Q: What does MACE-MPA-0 (machine-learned potential) give for orthorhombic Hf<sub>2</sub>O<sub>9</sub>Sr<sub>3</sub>Zr (Cmmm)?
A: The highest zone-centre vibration of the computed cell is 804.6 cm⁻¹.

Q: What does PBE give for GdSc2InO6 (P-3m1)?
A: The density is 6.119 g/cm³, the mean distance to the nearest neighbour is 2.187 Å, the lattice constant a is 3.502 Å, the lattice constant c is 23.40 Å, the mean distance from Gd to its 7 nearest neighbours is 2.376 Å and the mean distance from In to its 7 nearest neighbours is 2.327 Å.

Task: estimate the MACE-MPA-0 (machine-learned potential) result for tetragonal GeO<sub>6</sub>PbTi<sub>2</sub> (I4mm) (remark: doubtful: the cell and its end members may not have kept one structure).
Answer: energy of mixing from PbTiO3 and GeTiO3 in the P4mm structure -32.05 meV/atom

Task: estimate the PBEsol result for the rhombohedral Ba<sub>2</sub>F<sub>3</sub>H(11-20) surface (R3m) (thickness t = 8.7 Å).
Answer: electron affinity 0.72 eV

Q: What does r²SCAN+SOC give for Mo2ZrTi2N5 (C2/m) (remark: doubtful: it includes the strain energy of another functional's geometry)?
A: The energy of formation is -1.27 eV/atom.

Q: What does HSE06@PBE give for the tetragonal zirconium silicate(100) surface (I-4m2) (thickness t = 3.8 Å)?
A: The ionization energy is 8.57 eV.

Q: What does PET-OMat-S+D3(BJ) (machine-learned potential) give for a neutral vacancy on the N sublattice (next to 2 Al and 2 B) in monoclinic Al<sub>2</sub>B<sub>3</sub>GaN<sub>6</sub> (Cm) (36-atom supercell, referenced to the pure elements)?
A: The defect formation energy is 3.53 eV.

Task: estimate the PBEsol result for the (11-20) surface of CdHgZnSe3 (P3m1) (8.6 Å film).
Answer: electron affinity 4.54 eV

Q: What does PBE give for the (10-10) surface of FeSi (P63/mmc) (4.8 Å film)?
A: The mean distance to the nearest neighbour is 2.309 Å, the distance between the film's outermost nuclei is 3.712 Å and the shortest distance between two atoms is 2.300 Å.

Task: estimate the PBE result for Mg4SnSi3N8 (P3m1).
Answer: bulk modulus 137 GPa

Task: estimate the PET-OMat-S+D3(BJ) (machine-learned potential) result for a neutral Cl interstitial in β-zirconium nitride chloride (24-atom supercell, referenced to the pure elements).
Answer: defect formation energy 2.43 eV

Task: estimate the PBE+D3(BJ) result for a substitutional Bi impurity at the Ta site in trigonal SSe<sub>3</sub>TaW (P3m1) (site fraction 1/4).
Answer: density of states within about 0.4 eV of the Fermi level 0.240 states/eV per atom

Experiment gives CoSi2 (Fm-3m) a work function of 4.55 eV (polycrystal).
Task: estimate the PBEsol result for the CaF2-type cobalt disilicide(111) surface (thickness t = 6.2 Å).
Answer: work function 5.18 eV

Task: estimate the rev-vdW-DF2 result for a two-dimensional (2D) nanosheet of rhombohedral CdGeSe<sub>2</sub> (R3m) (2-layer).
Answer: theoretical band gap 0.00 eV

Task: estimate the PBE result for the trigonal HfLi<sub>2</sub>N<sub>2</sub>(10-11) surface (P-3m1) (thickness t = 10.0 Å).
Answer: theoretical smallest direct gap 1.298 eV

Task: estimate the r²SCAN result for Ga2Al3P5 (Cm).
Answer: energy of formation -0.65 eV/atom

Q: What does r²SCAN give for Sn7PbS2Se2Te4 (P1)?
A: The energy of mixing from Pb4SSeTe2 and Sn4SSeTe2 in the C2/m structure is -5.109 meV/atom.

Q: What does TPSS give for a neutral Na-on-Ce antisite in NaBaCeAsO6 (F-43m) (40-atom cell, from the pure elements) (remark: doubtful: it includes the strain energy of another functional's geometry)?
A: The defect formation energy is 9.48 eV.

Q: What does r²SCAN give for a substitutional N impurity at the S site in monoclinic PdSSe (P2<sub>1</sub>/c) (site fraction 1/8)?
A: The net spin moment of the cell is 1 μB and the largest spin moment on one atom is 0.344 μB.

Task: estimate the PBEsol result for the monoclinic GeMoSi<sub>3</sub>Ti(100) surface (C2) (thickness t = 4.1 Å).
Answer: work function 4.67 eV

Q: What does LDA give for the orthorhombic AuBiO<sub>3</sub>(010) surface (Ama2) (thickness t = 6.6 Å)?
A: The ionization energy is 5.75 eV.

Task: estimate the PET-MAD-S 1.6 (machine-learned potential) result for the rhombohedral AlGaN<sub>2</sub>(11-20) surface (R3m) (thickness t = 4.7 Å).
Answer: surface energy 2.30 J/m2

Q: What does PBEsol give for trigonal Al<sub>4</sub>GaInP<sub>6</sub> (P3m1)?
A: The theoretical band gap is 1.05 eV.

Task: estimate the PET-MAD-S 1.6 (machine-learned potential) result for tetragonal SeTeZn<sub>2</sub> (P-4m2).
Answer: energy of mixing from ZnTe and ZnSe in the F-43m structure 21.81 meV/atom

Q: What does PBEsol give for a neutral O vacancy (site 2 of 3) in Mg4ZnO5 (R-3m) (40-atom cell, from the pure elements)?
A: The defect formation energy is 6.85 eV.

Task: estimate the PBEsol result for a substitutional As impurity at the S site in tetragonal platinum(II) sulfide (biaxial ε<sub>∥</sub> = -0.75% on (001), 12.5% As).
Answer: lattice constant a 3.449 Å, lattice constant c 6.210 Å, mean distance from the doped site to its 4 nearest neighbours 2.352 Å and change in volume per atom 1.701 %

Q: What does r²SCAN give for tetragonal CN<sub>2</sub>Ti<sub>3</sub> (I4/mmm)?
A: The density of states within about 0.4 eV of the Fermi level is 0.329 states/eV per atom.

Q: What does PBE give for the rhombohedral CHf<sub>2</sub>O(10-10) surface (R-3m) (thickness t = 3.7 Å)?
A: The work function is 3.06 eV.

Q: What does revTPSS give for the orthorhombic LiN<sub>3</sub>Si<sub>2</sub>(110) surface (Cmc2<sub>1</sub>) (thickness t = 4.6 Å)?
A: The ionization energy is 5.18 eV.

Q: What does LDA give for rhombohedral BiGeSbSe<sub>4</sub> (R3m)?
A: The bulk modulus is 49 GPa.

Q: What does PBE+D4 give for a film with its surfaces parallel to the (110) planes of gallium nitride (thickness: approx. 11 Å)?
A: The ionization energy is 5.75 eV.

Task: estimate the PET-OMat-S+D3(BJ) (machine-learned potential) result for a two-dimensional (2D) nanosheet of orthorhombic BrIn<sub>2</sub>P (Pmn2<sub>1</sub>) (2-layer).
Answer: cleavage energy 0.22 J/m2